DFT results

TiN (Fm-3m), free-standing 1.84 nm diameter [110] nanowire, 84 atoms per repeat, as Ti42N42; PBEsol on rescaled r2SCAN geometries (remark: this method missed its lab check on elements' work functions); work function Φ 4.14 eV
CH3C overlayer on the Al/Cu-terminated η2-CuAl(001) surface, indexed with b < c < a, in-plane cell area 1.23 nm²; rev-vdW-DF2 (remark: the surface itself rearranges; at best metastable in rev-vdW-DF2); work function at an adsorbate density of 9.7 nm⁻² 3.90 eV; mean atoms-in-molecules (Bader) net charge per adsorbate at 9.7 per square nanometre -1.59 e
Ti (P63/mmc), free-standing 0.44 nm diameter [0001] nanowire, 4 atoms per repeat; r2SCAN (remark: this method missed its lab check on elements' work functions; magnetic here, unlike the bulk, perhaps spuriously); work function Φ 3.40 eV
Hf1 N1 (Fm-3m), free-standing 1.12 nm thick (110) film, 7-atomic-layer-thick film; RPBE on rescaled r2SCAN geometries (remark: this method missed its lab check on elements' work functions); work function Φ 3.68 eV
HfSi2 (Cmcm), free-standing 1.3 nm diameter [001] nanowire, 30 atoms per repeat, as Hf10Si20; PBEsol on rescaled r2SCAN geometries (remark: this method missed its lab check on elements' work functions); work function Φ 3.86 eV
1,3-cyclohexadiene adsorbed on Rh(100), 1.82 nm² cell, chd: 1,3-cyclohexadiene; rev-vdW-DF2 (remark: a forced packing, past saturation); work function at an adsorbate density of 3.3 nm⁻² 3.71 eV; mean atoms-in-molecules (Bader) net charge per adsorbate at 3.3 per square nanometre -0.25 e
PtAl (P213), free-standing 0.73 nm thick (100) film, 6 atomic layers, both faces Al/Pt-terminated and cut 0.92 Å above the next Al/Pt layer, with 4.2 F atoms/nm² adsorbed in an ordered layer on the top face; RPBE on rescaled r2SCAN geometries (remark: this method missed its lab check on elements' work functions); electron work function W, mean of the top and bottom sides 5.42 eV
Al1 Sc1 (Pm-3m), free-standing 0.47 nm diameter [100] nanowire, 3 atoms per unit cell, composition Al2Sc; RPBE on rescaled r2SCAN geometries (remark: this method missed its lab check on elements' work functions; the relaxation wasn't fully converged); work function Φ 3.37 eV
bare Ir(100) following oxygen adsorption, 3.4 × 10¹⁴ cm⁻² O added, surface area of 1.18 nm² per cell; RPBE//r2SCAN+rVV10 (remark: r2SCAN+rVV10 missed its lab check on level shifts); Φ 5.67 eV; change in work function from the unmodified surface 0.27 eV
ZrN(100) surface carrying 19.1 adsorbed oxygen atoms per nm², with no adsorbates beforehand, surface area of 0.84 nm² per cell; rev-vdW-DF2//r2SCAN+rVV10 (remark: a rebuilt layer, which a real surface needn't reach; the slab may be too thin); Φ 5.05 eV; change in work function from the unmodified surface 2.33 eV
an adlayer of MoCp on Si-terminated Mo5Si3(110), 1.01 nm² cell; rev-vdW-DF2 (remark: a forced packing, past saturation); work function at an adsorbate density of 5.0 nm⁻² 4.36 eV; mean atoms-in-molecules (Bader) net charge per adsorbate at 5.0 per square nanometre 0.10 e
N1 Ta1 (P-6m2), free-standing 1.3 nm thick (0001) film, 9-atomic-layer slab, Ta termination on both surfaces, ordered O overlayer adsorbed on the upper one at a coverage of 6.7 atoms/nm²; r2SCAN (remark: this method missed its lab check on elements' work functions); electron work function W, mean of the top and bottom sides 5.23 eV
one Re atom on free-standing monolayer 1H-NbS2 with two S vacancies, one in each face and as close as they can be, where it lands, in a periodic sheet of 46 atoms; rev-vdW-DF2; work function of the atom-bearing side 5.90 eV
Si1 Ta2 (I4/mcm), free-standing 0.65 nm diameter [110] nanowire, 18 atoms per unit cell, composition Ta12Si6; RPBE on rescaled r2SCAN geometries (remark: this method missed its lab check on elements' work functions; counted from a Fermi level inside its gap); work function Φ 3.73 eV
F* on Al-terminated D023-ZrAl3(110), in-plane cell area 1.47 nm²; rev-vdW-DF2 (remark: the surface itself rearranges; may be far too high, as forms that rebuild the surface were set aside); work function at an adsorbate density of 14.3 nm⁻² 4.79 eV; mean atoms-in-molecules (Bader) net charge per adsorbate at 14.3 per square nanometre -0.92 e; work function at an adsorbate density of 16.3 nm⁻² 5.13 eV; mean atoms-in-molecules (Bader) net charge per adsorbate at 16.3 per square nanometre -0.91 e
adlayer of iPr-amd on Al/Cu-terminated θ-CuAl2(101), 1.88 nm² cell, iPr-amd: N,N'-diisopropylacetamidinate; rev-vdW-DF2 (remark: the surface itself rearranges; at best metastable in rev-vdW-DF2; may be far too high, as forms that rebuild the surface were set aside); work function at an adsorbate density of 2.7 nm⁻² 2.75 eV; mean atoms-in-molecules (Bader) net charge per adsorbate at 2.7 per square nanometre -0.95 e
Al3Ir (P63/mmc), free-standing 0.46 nm diameter [10-10] nanowire, 8 atoms per repeat, as Al6Ir2; RPBE on rescaled r2SCAN geometries (remark: this method missed its lab check on elements' work functions; partly reconstructed from the ideal cut); work function Φ 3.58 eV
Si2 Ti1 (Cmcm), free-standing 0.95 nm diameter [001] nanowire, 18 atoms per unit cell, composition Ti6Si12; r2SCAN (remark: this method missed its lab check on elements' work functions; magnetic here, unlike the bulk, perhaps spuriously); work function Φ 4.25 eV
initially bare Nb(110), after adsorbing 6.5 O per nm², 0.92 nm² cell; r2SCAN+rVV10 (remark: this method missed its lab check on level shifts); Φ 4.16 eV; change in work function from the unmodified surface -0.54 eV
initially bare Ru(10-10), after adsorbing 8.7 Br per nm², 0.92 nm² cell; r2SCAN+rVV10 (remark: r2SCAN+rVV10's magnetism here may be an artefact; this method missed its lab check on level shifts); Φ 4.54 eV; change in work function from the unmodified surface -0.32 eV
TaC (Fm-3m), free-standing 0.63 nm thick (110) film, 4 atomic layers; RPBE on rescaled r2SCAN geometries (remark: this method missed its lab check on elements' work functions); work function Φ 4.03 eV
bare Au(100) following chlorine adsorption, 5.9 × 10¹⁴ cm⁻² Cl added, surface area of 1.34 nm² per cell; r2SCAN+rVV10 (remark: this method missed its lab check on level shifts); Φ 6.32 eV; change in work function from the unmodified surface 1.19 eV
Cu2Al3 (P-3m1), free-standing 1.16 nm diameter [2-1-10] nanowire, 30 atoms per repeat, as Al18Cu12; RPBE on rescaled r2SCAN geometries (remark: this method missed its lab check on elements' work functions); work function Φ 4.19 eV
Re (P63/mmc), free-standing 3.11 nm thick (10-10) film, slab of 26 atomic layers cleaved to leave Re 0.80 Å above the underlying plane on each face; r2SCAN (remark: this method missed its lab check on elements' work functions); work function Φ 4.72 eV
bare Mo(100) following hydrogen adsorption, 10.1 × 10¹⁴ cm⁻² H added, surface area of 0.79 nm² per cell; RPBE//r2SCAN+rVV10 (remark: r2SCAN+rVV10 missed its lab check on level shifts; r2SCAN+rVV10's magnetism here may be an artefact); Φ 4.63 eV; change in work function from the unmodified surface 0.72 eV